Computed values

| Crystal | Space group | Theory | Remark | Result |
|---|---|---|---|---|
| SrLaCuTiO6 | P2/c | r2SCAN | - | weight fraction released as O<sub>2</sub> in the first step 1.2 % |
| tetragonal KAl<sub>4</sub>O<sub>2</sub>N<sub>3</sub> | P-4m2 | r²SCAN+rVV10 | - | density 3.23 g/cm3; E<sub>compound</sub> − E<sub>competing</sub> phases 84 meV atom⁻¹; cohesive energy 5.66 eV/atom |
| β-HfB<sub>2</sub>O<sub>5</sub> | - | r2SCAN | without LO-TO splitting | highest Γ-point phonon frequency 1153 1/cm |
| triclinic MnGa<sub>3</sub>Nb<sub>11</sub>WO<sub>36</sub> | P1 | HSE06 | - | calculated bandgap energy 3.08 eV |